Computed values

Q: What does SCAN give for monoclinic ordered TiGe0.25Si1.75 (space group C2, No. 5)?
A: The density of states within about 0.4 eV of the Fermi level is 0.338 states/eV per atom.